{"compound": "one fluorine atom introduced into the amorphous W₂C structure", "system": "in one cell, at the highest saddle of the easiest endless path, with nearby atoms W 1.98, W 2.07, W 2.11 Å away", "method": "DFT (r2SCAN)", "remark": "a learned potential made the glass", "imaginary vibrational frequency of F in the fixed host (lowest of three modes) [cm⁻¹]": 80, "vibrational frequency of F in the fixed host (middle of three modes) [cm⁻¹]": 444, "vibrational frequency of F in the fixed host (highest of three modes) [cm⁻¹]": 623}
{"compound": "Sb_5 adsorbed on the (2×1) O/W(110) surface with 0.50 ML O in triply coordinated sites", "system": "lowest flat-lying form", "method": "r2SCAN+rVV10", "remark": "the flat form isn't level", "shortest Sb-Sb distance within the cluster [Å]": 2.86, "shortest distance to a surface O atom [Å]": 2.09, "net Bader charge on the cluster [e]": 0.28, "net Hirshfeld spin moment on the cluster [μB]": 0.0, "adhesion energy against the free cluster frozen in this shape (positive if bound) [eV]": 10.00}
{"compound": "MgO", "space_group": "Fm-3m", "system": "B on Mg's site next to Li on Mg's site, charge -1, spin 1/2, about Cs symmetry, nucleus: O with 5 Mg at 1.96 to 2.05 Å, 2.8 Å from the atom with the most spin, mean of 2 alike", "method": "hybrid DFT (HSE06)", "isotropic ¹⁷O hyperfine coupling a [MHz]": -40.3, "axial ¹⁷O hyperfine coupling b (A∥ = a + 2b) [MHz]": -4.16, "quadrupole coupling eQVzz/h of ¹⁷O [MHz]": 1.66, "field-gradient asymmetry η": 0.11, "net spin on the atom (in its Voronoi cell) [electrons]": 0.039, "net s spin on the atom (in its PAW sphere) [electrons]": 0.004}
{"compound": "sinoite (disilicon dinitride oxide)", "system": "vanadium incorporated on the Si sublattice, charge +1", "method": "DFT (r2SCAN)", "remark": "such values missed their lab check; the frozen core may make Si's shifts 10 to 20% too large", "initial-state Si 2p binding-energy shift from the perfect crystal (one atom 3.0 Å from the defect's centre, the lower in value of 2 sorts there) [eV]": 0.74, "initial-state Si 2p binding-energy shift from the perfect crystal (mean over 3 atoms 3.0 Å from the defect's centre, the higher in value of 2 sorts there) [eV]": 0.85, "initial-state Si 2p binding-energy shift from the perfect crystal (mean over 2 atoms 3.1 Å from the defect's centre) [eV]": 0.80, "initial-state Si 2p binding-energy shift from the perfect crystal (one atom 3.3 Å from the defect's centre) [eV]": 0.56}
{"compound": "amorphous SiO2 with 4.1 OH per nm²", "system": "etch step (*O)3SiF + CF2(g) → (*O)2SiF-CF2-*O (CF2 inserting into the Si-O back bond), at a site with one Si that starts bonded to F at 1.58, O at 1.60, O at 1.61 and O at 1.63 Å, whose 1.60 Å bond breaks, 1.45 nm² cell", "method": "r2SCAN+rVV10", "remark": "one patch of a glass that a learned potential made; one site of one small amorphous model; the reference surface relaxed to a lower form; the surface is metastable, as it has a lower form", "Si-C distance at the transition state (a bond that the reaction forms) [Å]": 1.93, "O-C distance at the transition state (a bond that the reaction forms) [Å]": 1.90, "Si-O distance at the transition state (a bond that the reaction breaks) [Å]": 1.75}
{"compound": "HfSiO4", "space_group": "I41/amd", "system": "Be on Si's site, with the pure elements as reservoirs", "method": "r2SCAN with HSE06 band edges", "remark": "not checked against measurements", "formation energy with Fermi level in mid gap [eV]": 2.14, "most stable charge with Fermi level in mid gap [e]": -2}
{"compound": "cubic Y2O3", "space_group": "Ia-3", "system": "Al on Y's site next to Ge on Y's site, charge -1, on the Y site with 6 O at 2.25 to 2.33 Å and the Y site with 6 O at 2.28 Å, atom: Al with 4 O at 1.80 to 1.89 Å, part of the defect", "method": "DFT (r2SCAN)", "Bader charge of Al (ground state) [e]": 2.48}
{"compound": "RhAl", "space_group": "Pm-3m", "system": "Ag on Rh's site", "method": "DFT (r2SCAN)", "Bader charge of Ag [e]": -1.13, "magnetic moment of Ag [μB]": 0, "relaxation volume [Å³]": 5.3, "shortest Ag-Al distance [Å]": 2.64, "shortest Ag-Rh distance [Å]": 2.98}
{"compound": "elemental silicon (Si)", "system": "Se_{Si}-Te_{Si} associate, charge +1, spin 1/2, about C3v symmetry", "method": "r2SCAN on HSE06 geometries", "remark": "probably depends on the cell's size; sensitive to the k-mesh", "net spin on all the Se atoms [electrons]": 0.02, "net spin on all the Si atoms [electrons]": 0.97, "net spin on all the Te atoms [electrons]": 0.01}
{"compound": "bixbyite In2O3", "space_group": "Ia-3", "system": "C on O's site next to F on O's site, charge +1, C1 symmetry", "method": "PBEsol at r2SCAN's lattice", "bond length C-O (at the defect) [Å]": 1.498, "mean distance from F to 2 In neighbours (for the defect's F) [Å]": 2.208}
{"compound": "the gas-phase ligand exchange Co(acac)2 + BCl3 → Co(acac)Cl + BCl2OC(CH3)(CHC(CH3)(O))", "system": "acac: acetylacetonate", "method": "ωB97M-V//ωB97X-D3(BJ)", "remark": "not checked against measurements", "reaction enthalpy at 298 K [kJ/mol]": -62.7, "Gibbs energy of reaction at 100 °C and 1 bar [kJ/mol]": -67.5, "Gibbs energy of reaction at 200 °C and 1 bar [kJ/mol]": -68.9, "Gibbs energy of reaction at 300 °C and 1 bar [kJ/mol]": -70.2, "Gibbs energy of reaction at 400 °C and 1 bar [kJ/mol]": -71.6}
{"compound": "orthorhombic diantimony trisulfide", "system": "O_{S}, on the 4c site with 3 Sb neighbours at a mean 2.63 Å", "method": "r2SCAN+rVV10 with HSE06 band edges", "remark": "a lower state may be missing; a charge may not be stable; a further charge may be stable", "highest stable charge [e]": 0.00, "lowest stable charge [e]": -2}
{"compound": "amorphous Al2O3 with 7.2 OH per nm²", "system": "C atom (in a molecule with no bond to the surface; bonded to H, 2 C and Hf; one of 10 alike) of intact adsorbed HfCp2Me2, coverage 0.90 per nm²", "method": "r2SCAN ΔSCF on r2SCAN+rVV10 geometries", "remark": "its lab check passed, but had no case like this; one small patch, and a learned potential made the glass; the surface is metastable, as it has a lower form", "core-level C 1s binding energy (from the vacuum level of the adsorbate-free surface, calibrated to one measured line) [eV]": 289.29}
{"compound": "tantalum monophosphide (TaP)", "space_group": "I4₁md", "system": "freestanding 0.57-nm-thick (001)-oriented thin film, 4 atomic layers, unlike faces with the top one Ta-terminated, with 9 Cl atoms/nm² adsorbed in an ordered layer on the top face, 300 K, current along the more conductive in-plane <100> axis", "method": "DFT (r2SCAN)", "remark": "not checked against measurements; for the clean film: magnetic here, unlike the bulk, perhaps spuriously; for the clean film: functionals differ widely on its moments", "ratio to the clean film's ballistic conductance (along the same crystal direction)": 2.14}
{"compound": "single antimony atom substituted into the molybdenum lattice 5.2 Å beneath the (111) face", "method": "rev-vdW-DF2", "remark": "this method missed its lab check on pure metals", "substitution energy (Sb taken from gaseous SbH3 minus 3/2 H2, Mo returned to solid Mo) [eV]": -0.30}
{"compound": "monoclinic ZrO2", "space_group": "P21/c", "system": "La on Zr's site next to Nb on Zr's site, in its lowest form at each charge", "method": "DD-r2SCAN", "remark": "its two charges lie on unlike sites or axes; not checked against measurements", "transition level above valence band (0/-1) [eV]": 4.35, "pressure coefficient of the transition level's height above the valence band (0/-1) [meV/GPa]": 12, "pressure coefficient of the transition level's depth below the conduction band (0/-1) [meV/GPa]": -10}
{"compound": "diffusion of the Mo self-interstitial along the coincidence interface of tetragonal MoSi2(110) with bcc Ta(110)", "system": "matched at 3:7 surface cells, rotated by 24.7°, Ta strained by 1.4% and -3.1%", "method": "DFT-PBEsol", "remark": "the same calculation in r2SCAN missed its lab check; an idealized interface; metastable, as the host can rebuild around the defect; the defect's lowest form includes an antisite, and might come apart", "segregation energy from the same defect in bulk MoSi2 (negative if bound) [eV]": -3.38}
{"compound": "monoclinic HfO2", "space_group": "P21/c", "system": "La on Hf's site next to interstitial H, in its lowest form at each charge", "method": "DD-r2SCAN", "remark": "not checked against measurements", "relaxation volume (charge 0) [Å³]": 13.6, "slope of the formation energy with tensile biaxial strain in the (001) plane (charge 0) [meV/%]": -316, "slope of the formation energy with tensile strain under uniaxial stress along [100] (charge 0) [meV/%]": -90}
{"compound": "amorphous ternary oxide containing gallium and zinc in a mole ratio of 1 to 2", "system": "O atom (bonded to 2 Ga and 2 Zn; 3.64 Å from the defect) at interstitial H (charge -1; as a hydroxyl; nearest metals Zn at 2.4 Å, Zn at 2.5 Å, Zn at 2.6 Å, Zn at 2.6 Å and Ga at 3.2 Å)", "method": "HSE06 on r2SCAN geometries", "remark": "such values missed their lab check; a learned potential made the glass; metals trap two of the electrons, and in HSE06 such forms are almost never as stable as charge +1; includes a lasting rearrangement of the glass", "quadrupole coupling C_Q of ¹⁷O [MHz]": 3.28}
{"compound": "amorphous In-Ga-Zn oxide (In:Ga:Zn = 2:1:1)", "system": "O atom (neighbours Ga at 1.95 Å (which has 5 O), Zn at 2.01 Å (4 O), In at 2.14 Å (6 O), Zn at 2.17 Å (6 O)), defect-free, quenched sample 8, 1 eV broadening, energy scale calibrated to ZnO's measured peak", "method": "r2SCAN with a full core hole", "remark": "not checked against measurements; a learned potential made the glass", "peak cross-section of the O K-edge absorption (1st of 3 peaks) [Mb]": 1.23, "peak cross-section of the O K-edge absorption (2nd of 3 peaks) [Mb]": 0.73, "peak cross-section of the O K-edge absorption (3rd of 3 peaks) [Mb]": 0.29}
{"compound": "adsorbate-free Ru(0001)", "system": "band of the bend of CH bonded to two C and Ru (mixed with the C-C stretch of CH bonded to two C and Ru; the 4th highest in wavenumber of 7 such; one mode per cell) at the reacting site after the step C5H5* → C5H4* + H* (earlier: Cp is adsorbed alone), 1.0 nm² cell", "method": "DFT-PBEsol", "remark": "such values missed their lab check in r2SCAN+rVV10; the product may have lower forms", "harmonic wavenumber [cm-1]": 937}
{"compound": "As_Ga near the interface of Al₂O₃-capped, cation-terminated In₀.₅Ga₀.₅As(001)", "system": "9.3 Å into the In0.5Ga0.5As from interface 2, the lower cation-terminated (001) face of In0.5Ga0.5As against Al2O3, at a site bonded to 4 As, Fermi level at the VBM of In0.5Ga0.5As, against grey As and α-Ga", "method": "HISS", "remark": "one site in one model; a hybrid's energy for a metal is a doubtful reference; not checked against measurements", "formation energy (charge +2) [eV]": 1.60, "formation energy (charge +1) [eV]": 1.88, "formation energy (charge 0) [eV]": 2.50}
{"compound": "N_O defect near the interface between amorphous HfO₂ and the amorphous InGaZn₄O₇ beneath it", "system": "2.8 Å into the amorphous HfO2 from interface 2, at a site bonded to 3 Hf + 1 Zn", "method": "HISS", "remark": "one site in one model; a metastable level in HSE06; includes a wider rearrangement of the stack; not converged with the cell's size; the same calculation in HSE06 missed its lab check", "transition level above valence band of amorphous InGaZn4O7 (+5/+4) [eV]": 2.24, "transition level above valence band of amorphous InGaZn4O7 (+4/+3) [eV]": 2.87, "transition level above valence band of amorphous InGaZn4O7 (+1/0) [eV]": 2.97}
{"compound": "gas-phase ion-pair formation e⁻ + YCp2(SiH3) → YCp(SiH3)⁺ + Cp⁻ + e⁻", "method": "B2GP-PLYP-D3(BJ)//ωB97X-D3(BJ)", "remark": "not checked against measurements", "thermochemical threshold energy at 0 K [eV]": 8.55}
{"compound": "bare (001) surface of C54-TiSi₂", "system": "surface Ti atom (bonded to 8 Si, and to N of the adsorbate; 0.1 Å above the adsorbate-free surface's top heavy atom; one of 2 alike) beside intact adsorbed Sn(NMe2)4, coverage 0.64 per nm²", "method": "r2SCAN ΔSCF on r2SCAN+rVV10 geometries", "remark": "its lab check passed, but had no case like this; the thin slab distorts; the surface is metastable, as it has a lower form; partly dissociated, with a bond stretched by over 18%; its calibration, in a metal, may not carry over; at best metastable, as a reacted form is lower", "core-level Ti 2p3/2 binding energy (from the Fermi level, calibrated to one measured line) [eV]": 454.28}
{"compound": "polar o-Hf₀.₅Zr₀.₅O₂ with 12.5% of the cations replaced by Ce", "system": "clamped to the polar phase's (111) plane at -2% biaxial strain, in its own lowest orientation, one quasi-random Hf14Zr14Ce4O64 cell", "method": "HSE06 on r2SCAN+rVV10 geometries", "remark": "not checked against measurements", "calculated band gap (counting any defect levels) [eV]": 3.98}
{"compound": "the gas-phase dissociation LaCl2(NHtBu) → LaCl(NHtBu) + Cl", "method": "PBE0-D3(BJ)//ωB97X-D3(BJ)", "remark": "not checked against measurements", "bond dissociation energy at 0 K [eV]": 5.27}
{"compound": "In-Ga-Zn oxide (amorphous, 2:1:3 metal atomic ratio)", "system": "O atom (bonded to 2 Ga and 1 Zn; 3.73 Å from the defect) at interstitial H (charge -1; as H on metal; nearest metals Zn at 1.7 Å, Zn at 1.8 Å, Zn at 1.9 Å, Ga at 3.5 Å and In at 3.5 Å)", "method": "HSE06 on r2SCAN geometries", "remark": "such values missed their lab check; a learned potential made the glass; usually not the lowest form at this charge; includes a lasting rearrangement of the glass", "quadrupole coupling C_Q of ¹⁷O [MHz]": 4.25}
{"compound": "gaseous Ti(NHMe)(NMe2)3", "system": "name: tris(dimethylamido)(methylamido)titanium", "method": "ωB97X-D3(BJ)", "zero-point energy [eV]": 8.166}
{"compound": "zinc-blende Si₀.₅Ge₀.₅", "system": "Re_{Si}, an ordered alloy, charge +1, spin 1, about Td symmetry, nucleus: Si with 4 Ge at 2.40 to 2.41 Å, 3.96 Å from the atom with the most spin, mean of 12 alike", "method": "DD-PBE0 on HSE06 geometries", "net spin on the atom (in its Voronoi cell) [electrons]": 0.023}
{"compound": "SiH3Cl adsorbed on Si-terminated CoSi2(111) precovered with 3.4 (EtCp) per nm²", "system": "1.49 nm² cell", "method": "RPBE//rev-vdW-DF2", "remark": "the same calculation in rev-vdW-DF2 missed its lab check on clean surfaces; the layer has a lower arrangement that the search missed; the clean surface's cell may differ in width", "change in adsorption energy from the clean surface (positive if weaker) [eV]": 0.05}
{"compound": "amorphous In-Zn oxide (In:Zn = 1:1)", "system": "O atom (bonded to 1 In and 3 Zn; 3.42 Å from the defect) at an O vacancy (charge 0; the missing O was bonded to 1 In and 2 Zn; nearest metals Zn at 1.7 Å, In at 1.8 Å, Zn at 2.3 Å, Zn at 3.4 Å and Zn at 3.5 Å)", "method": "DFT (r2SCAN)", "remark": "not checked against measurements; a learned potential made the glass; the structure isn't a minimum in HSE06; with the core hole its sign may differ", "initial-state O 1s binding-energy shift (relative to its element's mean in the defect-free film) [eV]": -0.16, "initial-state O 1s binding-energy shift (relative to the same atom without the defect) [eV]": -0.16}